First-principles data

compound & space group & functional & result \\
\hline
Mn₃Pd₂₀P₆ & Fm-3m & DFT (r2SCAN) & saturation magnetization 0.13 T; degree of spin polarisation at the Fermi energy -8 % \\
KUCl₄ & C2/c & r²SCAN+U & saturation magnetization 0.19 T \\